Task: estimate the SCAN result for Nb at the Mo position (Nb_Mo) in scheelite-type lead molybdate (1 out of 4) (remark: doubtful: it includes the strain energy of another functional's geometry).
Answer: substitutional energy 0.3 eV

Task: estimate the LDA result for Zr at the In position (Zr_In) in YInN2 in #123 (1 out of 8).
Answer: density of electronic states g(E) within roughly 0.4 eV on either side of the Fermi level 0.077 states/eV per atom